DFT results

With DFT-r2SCAN, we obtain for InCuSe2 [I-42m, No. 121] an enthalpy of formation of -0.48 eV atom⁻¹. In experiments on InCuSe2 (I-42d), the formation enthalpy is -200 kJ/mol, or -0.52 eV/atom.
Calculations on Ni2LaAs2 [I4/mmm, No. 139] (+1.5% biaxial strain in the (001) plane) with PET-MAD-S 1.6 (machine-learned potential) yield an energy difference ΔE with respect to the unstrained lattice of 3.203 meV/atom and a mean biaxial stress (tension positive) of 1.988 GPa.
Calculations on HfPb2GeO8 [Cmm2] with vdW-DF-cx yield a directionally averaged hole effective mass (harmonic mean) of 1.776 m0.
With GFN1-xTB (tight binding), we obtain for ordered Ga0.6Al0.4As0.8Sb0.2 [Cm, No. 8] a softest optical mode frequency at q = 0 (negative if unstable) of 30.72 cm-1.